Task: estimate the RPBE//r2SCAN+rVV10 result for the reaction HF(g) → F(surface) + 1/2 H2(g) on F/Si(100), coverage 1.7 F nm⁻², adsorbed on the clean p(2×2) buckled-dimer reconstruction (1.18 nm² cell) (remark: r2SCAN+rVV10 missed its lab check on metals).
Answer: cumulative average reaction energy up to this coverage, starting from zero -1.67 eV

Q: What does transition-state theory on rev-vdW-DF2//r2SCAN+rVV10 give for the reaction MoCl5 → MoCl4* + Cl* on hydroxylated (-111) surface of monoclinic ZrO2, with 4.5 bridging OH groups per nm² (1.33 nm² cell, gas at 10 Pa) (remark: this method missed its lab check on sticking probabilities; an unconfirmed saddle; includes a rearrangement of the surface; other bonds change too; the product can fall back, so it assumes a further step that takes 1 s; the saddle may be that of another motion; with estimated vibrations)?
A: The base-10 logarithm of the per-site net rate in s⁻¹ at 150 °C, assuming no competing reactions is 3.5, the base-10 logarithm of the per-site net rate in s⁻¹ at 250 °C, assuming no competing reactions is 2.8, the base-10 logarithm of the per-site net rate in s⁻¹ at 350 °C, assuming no competing reactions is 2.3 and the base-10 logarithm of the per-site net rate in s⁻¹ at 450 °C, assuming no competing reactions is 2.0.

Task: estimate the r2SCAN+rVV10 result for a single Ir adatom on freestanding monolayer graphene with a divacancy edged by 4 alternating N and O dopants (where it lands) (remark: this method missed its lab check).
Answer: distance of the atom from the monolayer mid-plane 0.02 Å

Task: estimate the LAK on r2SCAN geometries result for a Zn atom (bonded to 5 O; 2.74 Å from the defect) at an O vacancy (charge 0; the missing O was bonded to 2 In and 1 Ga; nearest metals Ga at 1.6 Å, In at 1.9 Å, In at 2.6 Å, Zn at 2.7 Å and Zn at 2.9 Å) in amorphous In-Ga-Zn-O (In:Ga:Zn = 2:1:1) (remark: such values missed their lab check; a learned potential made the glass).
Answer: zinc-67 quadrupolar coupling C_Q 9.1 MHz

Task: estimate the one-shot HSE06 on r2SCAN+rVV10 orbitals and geometries result for a β-Ga2O3(001) slab in vacuum (6 cation layers, bulk space group C2/m) (indexed on a 12.2 × 3.0 × 5.8 Å cell, 2×1 cell, with 4 HF taken up on each face per 37 Å² cell) (remark: not checked against measurements).
Answer: E_surf (mean of both faces, relative to the crystal and free HF at 0 K) -0.86 J/m², energy relative to the bulk β (C2/m) phase and free HF at 0 K -166.2 meV per cation and ΔE_ads per HF vs. the bare slab (exothermic if negative) -1.340 eV

Task: estimate the PBEsol ΔSCF on r2SCAN geometries result for a Br atom occupying an O lattice site in wurtzite ZnO (P63mc) (charge +1, atom: Zn with 3 O at 1.92 to 1.93 Å and 1 Br at 2.46 Å, 2.5 Å from the defect) (remark: such values missed their lab check, which had only other elements).
Answer: Zn 2p binding energy shift with respect to the pristine bulk 0.90 eV

Q: What does ωB97M-V/C-PCM//B3LYP-D4 give for the aqueous cleavage of the Hf-O bond of Hf(OH)3-OZr(OH)3 (a cluster model of doped or mixed HfO2) by HCl (3 further explicit waters, etchant at 1 mol/L, its parts already together, a path on which the metal first binds the new group) (remark: this method missed its lab check; includes the metal's uptake of water; the metal may hold too few waters; forms with a further bridge, which can be much lower, were left out)?
A: The ΔG(separated reactants → reactant complex) at 25 °C is -143.1 kJ mol⁻¹, the Gibbs free energy change at 25 °C from the separated reactants to transition state 1 (Hf-Cl bond-forming step) is -130.2 kJ mol⁻¹, the G_rel of the intermediate after coordination of a new non-water ligand to the metal and before bond cleavage (25 °C, reference: separated reactants) is -190.1 kJ mol⁻¹, the Gibbs free energy change ΔG on going from the separated reactants to the second TS (Hf–O scission) at 25 °C is -83.6 kJ mol⁻¹ and the ΔG of the product complex vs. separated reactants (25 °C) is -149.5 kJ mol⁻¹.

Task: estimate the rev-vdW-DF2 on r2SCAN+rVV10 geometries result for single Pb atom on a freestanding h-BN sheet, one layer thick, with one B atom removed (remark: the same calculation in r2SCAN+rVV10 missed its lab check).
Answer: adsorption energy at the most stable site, relative to the isolated atom (positive = bound) 6.54 eV, energy at the top of the pass-through barrier, relative to the atom far from the sheet -1.97 eV, energy of the lowest-energy site referenced to the adatom on the pristine sheet -6.05 eV and relative energy of the pass-through transition state (zero: adatom on pristine sheet) -1.48 eV

Task: estimate the r2SCAN + transition-state theory with r2SCAN vibrations result for LuSi (Cmcm) (stoichiometric crystal) (remark: this method missed its lab check on diffusion in compounds; a lower path may exist).
Answer: activation energy for net-transport (non-tracer) diffusion of Si along the c axis at 300 °C 2.97 eV, log₁₀ of the c-axis Si diffusivity for net mass transport (not the tracer diffusivity) in cm²/s at 100 °C -41.2, log₁₀ of the c-axis Si diffusivity for net mass transport (not the tracer diffusivity) in cm²/s at 300 °C -27.2, log₁₀ of the c-axis Si diffusivity for net mass transport (not the tracer diffusivity) in cm²/s at 400 °C -23.3, frequency factor D_0 for net transport of silicon along c, as distinct from tracer diffusion 0.08 cm²/s and activation volume for net-transport (non-tracer) diffusion of Si along the c axis 0.92 atomic volumes

Q: What does r2SCAN+rVV10//rev-vdW-DF2 give for the reaction Mo(N(CH3)2)4* → Mo(N(CH3)2)3* + N(CH3)2* on Mo(321) (remark: the same calculation in rev-vdW-DF2 missed its lab check; no saddle, as the path falls straight to the products)?
A: The barrier along the proposed path, relative to the adsorbed reactant is 0.04 eV and the maximum energy along the proposed reaction path, relative to the gas-phase reactant is -4.76 eV.

Task: estimate the HSE06 on r2SCAN geometries result for an In atom (with a share of the trapped electrons; neighbours O at 2.19, 2.31, 2.32 and 2.33 Å; nearest metal In at 2.95 Å; 4.58 Å from the defect) at interstitial H (charge -1; as a hydroxyl; nearest metals In at 2.5 Å, Zn at 2.6 Å, In at 2.6 Å, Ga at 2.8 Å and Zn at 2.8 Å) in a-InGaZnO4 (cooling rate 3 K/ps) (remark: such values missed their lab check, which had only other elements; a learned potential made the glass; it may ionize in a larger cell; metals trap two of the electrons, and in HSE06 such forms are almost never as stable as charge +1; the sign means little, as η is near 1).
Answer: C_Q(¹¹⁵In) 352 MHz and EFG asymmetry parameter η 0.92

Q: What does r2SCAN-D4//ωB97X-D3(BJ) give for the gas-phase ion-pair formation e⁻ + AlH3(NEtMe2) → AlH3⁻ + NEtMe2⁺ + e⁻ (remark: not checked against measurements)?
A: The 0 K thermochemical limit for the reaction is 8.14 eV.